Computed values

compound	symmetry	method	result
In8FeSc2	P4/mmm, #123	r2SCAN	shear modulus 29.8 GPa; Young's modulus 77.7 GPa; Poisson ratio 0.30; density 7.29 g/cm³; hydrostatic bulk modulus 66.1 GPa; universal anisotropy index 0.15
C16H24Cl2N2O4	P-1, #2	r²SCAN+rVV10	elastic constant (C11) 24.4 GPa; elastic constant (C12) 14.1 GPa; elastic constant (C13) 13.8 GPa; elastic constant (C22) 31.0 GPa; elastic constant (C23) 14.7 GPa; elastic constant (C33) 32.9 GPa
CdBiNaO4	Imma, #74	r2SCAN	electrons per atom (filled shells, O 2p) 5.1; band centre from the valence band top (filled shells, O 2p) -2.06 eV
Ag2TeSeS2	Cc	r2SCAN	hole mass (along b) 0.76 m_e; hole mass (at 15° from [10−1]) 1.4 m_e; hole mass (at 5° from [101]) 3.3 m_e
Ga3Mg	Pm-3m, #221	r2SCAN	permittivity at 633 nm (ε1) -47; permittivity at 633 nm (ε2) 18
RhLa2SrO6	P21/c, #14	r2SCAN	shear modulus 45.6 GPa; Young's modulus 123 GPa; Poisson ratio 0.35; density 6.46 g/cm³; hydrostatic bulk modulus 136 GPa; universal anisotropy index 1.1
PbTlPS4	Pnma, #62	r²SCAN+rVV10	electrons per atom (filled shells, Tl 6s) 1.9; band centre from the valence band top (filled shells, Tl 6s) -3.68 eV; electrons per atom (filled shells, Tl 6p) 0.9; electrons per atom (filled shells, Pb 6s) 2.0; band centre from the valence band top (filled shells, Pb 6s) -6.55 eV; electrons per atom (filled shells, Pb 6p) 1.4
hafnium triselenide	Cmcm, #63	r²SCAN+rVV10 shifted to the HSE06 gap	refractive index at 589 nm (along a) 4.28; refractive index at 589 nm (along b) 3.00; refractive index at 589 nm (along c) 3.81
rruffite (Ca2Cu(AsO4)2·2H2O)	-	r2SCAN	net magnetic moment 0.05 μB/atom
InCo4Zr	F-43m, #216	r²SCAN + spin-orbit coupling	orbital moments (spins along a, Zr) -0.014 μB; orbital moments (spins along a, Co) 0.089 μB; orbital moments (spins along a, In) -0.002 μB
Fe5(TeO3)6Cl2	P1	r²SCAN+U+rVV10	elastic constant (C24) -19.3 GPa; elastic constant (C25) 4.0 GPa; elastic constant (C26) -1.7 GPa; elastic constant (C34) -31.5 GPa; elastic constant (C35) 1.8 GPa; elastic constant (C36) 4.3 GPa
GaLi3Cs2Se4	Ibam, #72	r²SCAN+rVV10	mean electron effective mass 0.48 m_e
Fr4Ca3Cl10	I4/mmm	HSE06	calculated band gap 6.33 eV
InYLa	P63/mmc, #194	r2SCAN	unscreened plasma energy of free electrons 3.01 eV; least unscreened plasma energy over polarisations 2.69 eV; lowest plasmon 12.05 eV; plasmonic quality −ε1/ε2 at 633 nm 0.01; sunlight absorbed by an opaque piece 46 %; daylight through a 10 nm film 28 %
WIn2TlF8	C2/m, #12	r²SCAN+U	nearest neighbours (W–F) 1.95 Å; nearest neighbours (In–F) 2.21 Å; nearest neighbours (Tl–F) 2.70 Å
AuAlS2	Cc	r²SCAN + spin-orbit coupling	r2SCAN gap with the coupling 1.55 eV
double perovskite Sc2MnNiO6	-	r²SCAN+U	site moments (Ni) 1.65 μB; site moments (Mn) 2.65 μB
C14H11ClO2	P-1, #2	r²SCAN+rVV10 shifted to the HSE06 gap	refractive index at 589 nm (at 4° from b) 1.62; refractive index at 589 nm (at 36° from a) 1.97; refractive index at 589 nm (at 38° from c) 2.16
SnSrS3	Pnma, #62	r2SCAN	mean electron effective mass 0.66 m_e
AmRb5O4	Pmmn, #59	r²SCAN+rVV10	sizes of spin moments (with spin-orbit coupling, Am) 4.82 μB
Al9La2Ca	R-3m, #166	r2SCAN	states at the Fermi level per eV per atom of its element (Ca 3d) 0.24; states at the Fermi level per eV per atom of its element (La 5d) 0.80; states at the Fermi level per eV per atom of its element (La 4f) 0.14; states at the Fermi level per eV per atom of its element (Al 3p) 0.29
UPo3	P21/m	r²SCAN+rVV10	volume 36.4 Å³/atom
ZnCu2Y2	Immm, #71	r2SCAN	reflectance (450 nm) 50 %; reflectance (550 nm) 66 %; reflectance (633 nm) 70 %; reflectance (650 nm) 71 %
Sn4In4Ba3	Immm, #71	r2SCAN	volume 32.9 Å³/atom